m-HfO2, Cu_i-La_Hf associate, charge +1, spin 1/2, about C1 symmetry, nucleus: Hf with 7 O at 2.05 to 2.23 Å and 1 Cu at 2.56 Å, 2.56 Å from the atom with the most spin / PBEsol on HSE06 geometries / Voronoi spin population of the atom: -0.005 electrons
cubic Y2O3, Zr_Y-Al_Y associate, charge 0, spin 1/2, on the Y site with 6 O at a mean 2.28 Å and the Y site with 6 O at a mean 2.28 Å, about C1 symmetry, nucleus: Y with 6 O at 2.24 to 2.42 Å, with the most spin / HSE06 / Voronoi spin population of the atom: 0.199 electrons / spin-up minus spin-down s occupation in the atom's PAW sphere: 0.011 electrons / PAW-sphere p spin population of the atom: 0.033 electrons / d-orbital spin population in the atom's PAW sphere: 0.082 electrons / Nf↑ − Nf↓ in the atom's PAW sphere: 0.004 electrons
MgO, Pd_Mg center, charge 0, spin 1, about Oh symmetry, nucleus: Pd with 6 O at 2.20 Å, part of the defect and with the most spin / r2SCAN on HSE06 geometries / Voronoi spin population of the atom: 1.315 electrons
hafnon (HfSiO4), Sn_Hf center, charge -1, spin 1/2, about D2d symmetry, nucleus: Si with 4 O at 1.61 to 1.63 Å, 3.02 Å from the atom with the most spin, mean of 2 alike / DD-PBE0 on HSE06 geometries (remark: this charge is never the stable one) / Voronoi spin population of the atom: 0.003 electrons
zincblende SiGe, Ga_Si-Ga_Si associate, an ordered alloy, charge -1, spin 1/2, about C2v symmetry, nucleus: Si with 4 Ge at 2.39 to 2.41 Å, 6.1 Å from the atom with the most spin, mean of 4 alike / HSE06 (remark: the cell is far too small for this state) / Voronoi spin population of the atom: 0.009 electrons / PAW-sphere p spin population of the atom: 0.005 electrons
β-Si3N4, Ti_Si-Mg_Si associate, charge -1, spin 1/2, about C1 symmetry, nucleus: Si with 4 N at 1.73 to 1.74 Å, 3.33 Å from the atom with the most spin / PBEsol on HSE06 geometries / Voronoi spin population of the atom: 0.002 electrons
ZnO, Si_Zn-Cu_Zn associate, charge +2, spin 1/2, about C1 symmetry, nucleus: Si with 4 O at 1.64 to 1.67 Å, part of the defect, 3.54 Å from the atom with the most spin / DD-PBE0 on HSE06 geometries / Voronoi spin population of the atom: 0.000 electrons
AlN, N_i-Si_Al associate, charge +1, spin 1/2, about Cs symmetry, nucleus: Al with 5 N at 1.90 to 2.17 Å, 2.17 Å from the atom with the most spin / PBEsol on HSE06 geometries / Voronoi spin population of the atom: -0.001 electrons
GaN, Zn_Ga-Mn_Ga associate, charge +1, spin 1, about Cs symmetry, nucleus: Mn with 4 N at 1.75 to 1.83 Å, part of the defect and with the most spin / r2SCAN on HSE06 geometries / Voronoi spin population of the atom: 1.964 electrons
α-quartz SiO2, Cd_Si center, charge +2, spin 2, about C2 symmetry, nucleus: Si with 4 O at 1.58 to 1.68 Å, 1.68 Å from the atom with the most spin, mean of 4 alike / r2SCAN on HSE06 geometries (remark: a lower, rearranged state exists; the ground state is unsure) / Voronoi spin population of the atom: -0.016 electrons
4H-SiC, H interstitial neighboring a vanadium-for-Si substitution, 4H polytype, charge -1, spin 1/2, on the hexagonal site of Si, about Cs symmetry, nucleus: C with 3 Si at 1.85 to 1.88 Å and 1 V at 1.97 Å, 1.97 Å from the atom with the most spin / r2SCAN on HSE06 geometries / Voronoi spin population of the atom: -0.026 electrons
GaAs, H_i-Se_As associate, charge +1, spin 1/2, about C3v symmetry, nucleus: Se with 1 H at 1.76 Å and 3 Ga at 2.52 to 2.53 Å, part of the defect and with the most spin / HSE06 (remark: this charge is never the stable one) / Voronoi spin population of the atom: 0.373 electrons / spin-up minus spin-down s occupation in the atom's PAW sphere: 0.015 electrons / PAW-sphere p spin population of the atom: 0.247 electrons / d-orbital spin population in the atom's PAW sphere: 0.003 electrons